[r²SCAN on HSE06 geometries] zincblende gallium(III) arsenide (F4̄3m), Ga–Te complex (Ga_{As}–Te_{As}), charge 0, spin 1/2, about Cs symmetry, nucleus: As with 4 Ga at 2.45 to 2.46 Å, 4.1 Å from the atom with the most spin, mean of 2 alike (remark: the isotropic part lacks core polarization; in a test radical the isotropic part was over 25% off the all-electron value): Fermi contact hyperfine constant of ⁷⁵As = 30.4 MHz, ⁷⁵As anisotropic HFCC (A∥ − A_iso)/2 = 14.2 MHz